| crystal | symmetry | system | theory | remark | result |
|---|---|---|---|---|---|
| ZrVCu2Ge4 | P4mm | Ga-for-Ge substitution (next to 4 Cu and 4 V), 1 in every 16 substituted | r²SCAN | - | density of states within about 0.4 eV of the Fermi level 0.322 states/eV per atom |
| La2RuZn3 | R-3m | - | vdW-DF-cx | - | density of states within about 0.4 eV of the Fermi level 0.791 states/eV per atom |
| Ru5Si3 | Pbam | - | rev-vdW-DF2 | - | density of states within about 0.4 eV of the Fermi level 0.796 states/eV per atom |
| TaTi2Sn2Se10 | P3m1 | - | optB88-vdW | - | density of states within about 0.4 eV of the Fermi level 0.341 states/eV per atom |
| Nb3Mo9Al4 | P-4m2 | - | vdW-DF2 | - | density of states within about 0.4 eV of the Fermi level 0.590 states/eV per atom |
| A15 Ta3Au | - | Sb-for-Au substitution, 1 in every 16 substituted | HSE06 | - | density of states within about 0.4 eV of the Fermi level 0.826 states/eV per atom |
| Hf2Co5B4 | Fmmm | Au substituting for Co (site 1 of 3), 1 in 15 | rMS-RPBEl | - | density of states within about 0.4 eV of the Fermi level 0.486 states/eV per atom |
| NbWMo2Si8 | I4/mmm | neutral Nb-on-Mo antisite, 24 atoms per supercell | PBEsol | - | density of states within about 0.4 eV of the Fermi level 0.260 states/eV per atom |
| In3Al5N6P2 | P3m1 | - | r²SCAN | - | density of states within about 0.4 eV of the Fermi level 0.052 states/eV per atom |
| Mg2FeO4 | Fddd | neutral vacancy on the Mg sublattice, 28 atoms per supercell | HSE06 | - | density of states within about 0.4 eV of the Fermi level 0.008 states/eV per atom; net spin moment of the cell 14 μB; largest spin moment on one atom 3.363 μB |
| Mn5Si3-type Zr5Si3 | P63/mcm | Au substituting for Zr (8-fold site), 1 in 20 | PBEsol | - | density of states within about 0.4 eV of the Fermi level 0.574 states/eV per atom |
| AgCu3Zn4 | P4/mmm | neutral Zn vacancy, 32-atom cell | LDA | - | density of states within about 0.4 eV of the Fermi level 0.260 states/eV per atom |
| Ag2CuAu3I8 | C2 | - | HSE06 | - | density of states within about 0.4 eV of the Fermi level 0.548 states/eV per atom |
| Rh2Au3Zn4 | P-3m1 | - | MS-PBEl | - | density of states within about 0.4 eV of the Fermi level 0.262 states/eV per atom |
| HfAgZn | P-62m | - | r²SCAN | - | density of states within about 0.4 eV of the Fermi level 0.547 states/eV per atom |
| V5S4 | I4/m | Br-for-S substitution, 1 in every 12 substituted | r²SCAN | - | density of states within about 0.4 eV of the Fermi level 0.631 states/eV per atom |
| ordered In0.6Ga0.4Te | C2/m | - | LDA | - | density of states within about 0.4 eV of the Fermi level 0.433 states/eV per atom |
| TaSn4Se10 | P-3m1 | neutral vacancy on the Se sublattice (site 4 of 5), 45 atoms per supercell | optB88-vdW | doubtful: the cells may differ in a second way, such as a distortion that only some of them made, so their differences needn't come from the stated change | density of states within about 0.4 eV of the Fermi level 0.166 states/eV per atom |
| Ni6AuIn3Sn2 | Pmm2 | Si-for-Sn substitution (site 1 of 2), 1 in every 4 substituted | r2SCAN+SOC | - | density of states within about 0.4 eV of the Fermi level 0.597 states/eV per atom |
| Ag3Cu3Al | R3m | - | r2SCAN+SOC | - | density of states within about 0.4 eV of the Fermi level 0.267 states/eV per atom |
| CaYPd6 | P4/mmm | Sr-for-Ca substitution, 1 in every 4 substituted | r2SCAN+SOC | - | density of states within about 0.4 eV of the Fermi level 0.647 states/eV per atom |
| Ta2WO6 | C2/m | - | PBEsol | - | density of states within about 0.4 eV of the Fermi level 0.524 states/eV per atom |
| TaNb2MoS8 | Cm | - | mTASK | - | density of states within about 0.4 eV of the Fermi level 0.475 states/eV per atom |
| ordered InTe0.5Se0.5 | R-3m | - | mBEEF | - | density of states within about 0.4 eV of the Fermi level 0.469 states/eV per atom |